First-principles data

We ran a learned potential, on a structure that it relaxed and DFT didn't on Y5Hf3N8 (R-3m) (partner: ZnO(10-10)) and found that its work of adhesion W_ad with ZnO(10−10) from a machine-learning potential (structure relaxed with that potential, not DFT) is 1.41 J/m^2 and its MLIP wetting ratio with ZnO(10−10) (MLIP-relaxed structure, no DFT relaxation) is 0.45.